Crystal; Space group; Theory; Result; measured
rhombohedral GaBeAsTe; R3m; r²SCAN; high-frequency relative permittivity 9.21; -
hexagonal CaTe; P63/mmc; r²SCAN; "high-frequency relative permittivity 4.55; minimum optical phonon frequency at q = 0 59 1/cm; highest zone-centre vibrational frequency including the LO shift 225 1/cm"; -
tetragonal TaCuLi2Se4; P-42m; HSE06; "high-frequency relative permittivity 3.82; minimum optical phonon frequency at q = 0 56 1/cm; highest zone-centre vibrational frequency including the LO shift 413 1/cm"; -
BeVF4; Cmcm; HSE06, on the structure from r2SCAN+rVV10; high-frequency relative permittivity 2.13; -
monoclinic Gd2O3; C2/m; HSE06, on the structure from r2SCAN; high-frequency relative permittivity 4.07; Gd2O3 (phase not stated): electronic permittivity 4.4 (from n squared)
orthorhombic Ti2Ba2GeO8; Cmm2; r²SCAN; "high-frequency relative permittivity 3.43; minimum optical phonon frequency at q = 0 -13 1/cm; highest zone-centre vibrational frequency including the LO shift 938 1/cm"; -
monoclinic Zn3Si2P4Te; C2; r2SCANh; "high-frequency relative permittivity 9.09; minimum optical phonon frequency at q = 0 67 1/cm; highest zone-centre vibrational frequency including the LO shift 504 1/cm"; -
triclinic GeWO5; P-1; r2SCANh; "high-frequency relative permittivity 4.63; minimum optical phonon frequency at q = 0 118 1/cm; highest zone-centre vibrational frequency including the LO shift 1022 1/cm"; -
NiTa2O6; Pbcn; HSE06, on the structure from r2SCAN; high-frequency relative permittivity 4.85; -
Pb2In2S5; C2/m; r²SCAN; "high-frequency relative permittivity 8.81; min. optical phonon freq. -44 1/cm; highest zone-centre vibrational frequency including the LO shift 293 1/cm; refractive index for light polarised along the slowest principal axis 3.09; average Born effective charge of In 3.87 e"; -
monoclinic TiHfO4; P21/c; r²SCAN; "high-frequency relative permittivity 5.22; minimum optical phonon frequency at q = 0 100 1/cm; highest zone-centre vibrational frequency including the LO shift 866 1/cm; mean infrared-active phonon frequency 227 1/cm; smallest eigenvalue of the total (electronic + ionic) static dielectric tensor 17.3"; -
monoclinic SnPb3Ge4Te8; Cm; r²SCAN; high-frequency relative permittivity 32.69; -